Simulation summary

At the DFT-r2SCAN level, HfNbMn3Ga in P63mc shows a G of 91 GPa and an elastic modulus of 208 GPa. At the DFT-PBEsol level, vanadium manganese aluminum carbide (VMn<sub>3</sub>Al<sub>2</sub>C<sub>2</sub>) in P6<sub>3</sub>/mmc shows a G of 107 GPa and an elastic modulus of 268 GPa. According to DFT-r2SCAN, Fe<sub>7</sub>CoRh<sub>6</sub> intermetallic in P4/mmm has a G of 88 GPa and an elastic modulus of 232 GPa. According to DFT-r2SCAN, CoZn in C2221 has a G of 57 GPa and an elastic modulus of 151 GPa. According to r2SCAN+rVV10, cesium antimony bromide in P-3m1 has a G of 9 GPa and an elastic modulus of 22 GPa. According to r2SCAN+U, Ti<sub>2</sub>RuIr<sub>2</sub>SiO<sub>12</sub> in Cmmm has a G of 118 GPa and an elastic modulus of 308 GPa. At the r2SCAN+rVV10 level, barium strontium gold arsenide (BaSrAu<sub>2</sub>As<sub>2</sub>) in Pnnm shows a G of 37 GPa and an elastic modulus of 92 GPa. According to r2SCAN+rVV10, Hg2AuInTe4 in I-42m has a G of 14 GPa and an elastic modulus of 39 GPa.